First-principles data

Within r²SCAN, the Pt_Si–H_i complex in diamond cubic Si (spin magnetic moments of 0 and 1 μB in charge states +1 and 0, respectively) (remark: such energies were too low in their lab check) is found to have an Eem^vert (e⁻ capture, initial q = +1) of 0.49 eV, a vertical photoionization energy for electron emission from charge state 0 of 0.69 eV, a classical (Franck-Condon) emission energy for radiative hole capture at charge 0 of 0.08 eV and a vertical optical transition energy for hole ionization at q = +1 of 0.29 eV. The reaction Si-C + H2O → Si-OH + H-C of one molecule with one Si-C bond in silicon oxycarbide (amorphous, 9 at% C, 0 at% H, model formula Si42C10O64) (scissile bond 2.05 Å, one site picked for a low-lying TS, Si reaction center bound to 2 O and 2 C, departing C bound to 4 Si at 100°, 101° and 113° from the scissile bond) was studied in r2SCAN+rVV10 (remark: this method missed its lab check on reaction energies; the glass is a bond-switching model), where its ΔrE relative to the infinitely separated molecule and glass, negative if exoergic equals -1.10 eV.